Computed values

## Ba$_{2}$OTe in P4/nmm, Sb$_{\mathrm{Te}}$, Sb doping level: 25%
DD-RSH-CAM results
remark: doubtful: the cells may be in different spin or electronic states, so their differences needn't come from the stated change
computed max. energy gap near E$_{F}$: 1.379 eV
computed energy of the lowest unoccupied state relative to the highest occupied state: 0.000 eV
highest spin moment of any atom: 0.541 μ_B
measured: undoped Ba2OTe (P4/nmm): optical gap 3.0 eV (approximate value)

## Ti4C3O in R-3m
PBEsol+DMFT results
largest long-lived d-shell local moment in the paramagnetic state: 0.067 μ_B
largest instantaneous d-shell magnetic moment: 1.514 μ_B

## Mg2YPd3 in P4/mmm, Ca substituting for Y, 1 in 4
r²SCAN+D3(BJ)-ATM+SOC results
substitution energy: 0.4 eV

## Cs$_{2}$Fe$_{4}$Sb$_{3}$P in Amm2
HSE06 results
computed VBM–CBM gap: 0.0 eV